Si (elemental silicon) (No. 227), Se_Si at the ESF on the (111) plane, charge 0
functional: r2SCAN (VASP)
relaxation volume far from the fault: 4.1 Å^3

AlN (aluminium nitride), O_N-Vac_N complex, in its lowest form at each charge
functional: HSE06 hybrid DFT
remark: not checked against measurements
ΔV_rel (q = -1, EF = EV): 1.9 Å^3
charge-state -1 relaxation volume, Fermi level pinned to the conduction band edge: -5.1 Å^3
linear strain dependence of the formation energy under in-plane biaxial tension on (001), defect charge -1, Fermi level pinned at the valence band edge: 3 meV/%
lowest slope of formation energy vs. tensile strain among defect orientations, uniaxial stress along [100], charge -1, Fermi level at the valence band maximum: -39 meV/%
maximum strain derivative of the defect formation energy over orientations, uniaxial tension along [100], charge state -1, Fermi level at the VBM: 21 meV/%

3C-carborundum, B_C-B_C complex, in its lowest form at each charge
functional: r2SCAN meta-GGA
remark: not checked against measurements
ΔV_rel (q = -1, EF = EV): 9.8 Å^3
charge-state -1 relaxation volume, Fermi level pinned to the conduction band edge: 10.3 Å^3
lowest (most negative or least positive) strain derivative of the formation energy among defect orientations, (001) biaxial tension, charge state -1, Fermi level at the valence band maximum: -220 meV/%
upper bound over defect orientations of the formation energy change per unit tensile biaxial strain in the (001) plane, charge -1, Fermi level at VBM: -125 meV/%
lowest slope of formation energy vs. tensile strain among defect orientations, uniaxial stress along [110], charge -1, Fermi level at the valence band maximum: -122 meV/%
maximum strain derivative of the defect formation energy over orientations, uniaxial tension along [110], charge state -1, Fermi level at the VBM: -11 meV/%

wurtzite ZnO (P63mc), As on Zn's site, in its lowest form at each charge
functional: HSE06 hybrid DFT
remark: not checked against measurements
ΔV_rel (q = +1, EF = EV): 7.6 Å^3
charge-state +1 relaxation volume, Fermi level pinned to the conduction band edge: 10.2 Å^3
linear strain dependence of the formation energy under in-plane biaxial tension on (001), defect charge +1, Fermi level pinned at the valence band edge: -3 meV/%
strain coefficient of the formation energy for uniaxial stress along [100], tension positive, charge state q = +1, EF = VBM: -1 meV/%